DFT-r2SCAN run on Dy2 Li3 S6 Sm1 (C2/m) finished: E(VB) − E(VB−1) = 0.09 eV
DFT-r2SCAN run on As4 Ca2 Ce1 Zr1 (P2/m) finished: E(VB) − E(VB−1) = 0.00 eV
DFT-r2SCAN run on NaNb3Te4O16 (P21/m) finished: E(VB) − E(VB−1) = 0.11 eV
DFT-r2SCAN run on Ba1 Ge1 O6 Te1 (P312) finished: E(VB) − E(VB−1) = 0.03 eV
DFT-r2SCAN run on As4 Ni3 Zr3 (I-43d) finished: E(VB) − E(VB−1) = 0.00 eV
DFT-r2SCAN run on La4Au2O9 (Pbcn) finished: E(VB) − E(VB−1) = 0.00 eV
r2SCAN+rVV10 run on Au1 Cs1 Se2 (P4/mbm) finished: E(VB) − E(VB−1) = 0.00 eV
DFT-r2SCAN run on F2 O3 W1 Zn1 (Cmcm) finished: E(VB) − E(VB−1) = 0.00 eV